Computed values

* Zr2LuN2 (space group R-3m): DFT (r2SCAN) net magnetic moment 0.1 μB per atom
* magnesium molybdate (MgMoO4) (space group P3121): r²SCAN+U net magnetic moment 0.0 μB per atom
* KRuO4 (space group I41/a): DFT (PBE) net magnetic moment 0.2 μB per atom
* LiBSe2 (space group I-42d): DFT (PBE) net magnetic moment 0.0 μB per atom
* chalcopyrite CGSe: r²SCANh net magnetic moment 0.0 μB per atom
* GaLi6Si (space group Cm): DFT (r2SCAN) net magnetic moment 0.0 μB per atom
* ThCuAsO (space group P4/nmm): r²SCAN+rVV10 net magnetic moment 0.0 μB per atom
* Mn6Lu2O9 (space group Cmcm): r²SCAN+U net magnetic moment 0.6 μB per atom
* BiCaNa (space group Pnma): DFT (PBE) net magnetic moment 0.0 μB per atom
* Cu2MnSiSe4 (space group Pmn21): DFT (r2SCAN) net magnetic moment 0.0 μB per atom
* Al15V3Ta2 (space group I4/mmm): DFT (PBE) net magnetic moment 0.0 μB per atom
* H2As4O2S3 (space group P1): r²SCAN+D4 net magnetic moment 0.0 μB per atom
* SrSmAl8 (space group C2/m): DFT (r2SCAN) (remark: 4f moments left out) net magnetic moment 0.0 μB per atom
* GaZnNi2 (space group Fm-3m): DFT (r2SCAN) net magnetic moment 0.0 μB per atom
* CaCrCl4 (space group I4/mcm): r²SCAN+U+rVV10 net magnetic moment 0.0 μB per atom
* Ag3Pd2Ba (space group P6/mmm): DFT (r2SCAN) net magnetic moment 0.0 μB per atom